- Ni1 Ru3 Si5 W1 [P4mm, tetragonal]: PBEsol lowest ω_opt(Γ) (< 0 if imaginary) 64.74 1/cm
- LaPtGaN [P4/nmm]: PET-OMat-S (machine-learned potential) lowest ω_opt(Γ) (< 0 if imaginary) 70.20 1/cm
- Lu2BiO2 [I4/mmm]: PBEsol lowest ω_opt(Γ) (< 0 if imaginary) 52.69 1/cm
- Al2 La1 Pd2 [P4/nmm, tetragonal], ε_biax = +1% in the (001) plane: PBEsol lowest ω_opt(Γ) (< 0 if imaginary) 48.21 1/cm
- C22H19NOSe [P1, triclinic], 2 GPa: r2SCAN+D3(BJ) lowest ω_opt(Γ) (< 0 if imaginary) 43.96 1/cm
- Co3 Mn5 Nb3 Zn1 [P3m1, trigonal]: PBEsol lowest ω_opt(Γ) (< 0 if imaginary) 107.0 1/cm
- Cu2InGaTe4 [I-42m]: PET-OMat-S (machine-learned potential) lowest ω_opt(Γ) (< 0 if imaginary) 46.38 1/cm
- C5H5Br2N [Pca21], at 6 GPa: PET-MAD-S 1.6+D3(BJ) (machine-learned potential) lowest ω_opt(Γ) (< 0 if imaginary) 10.11 1/cm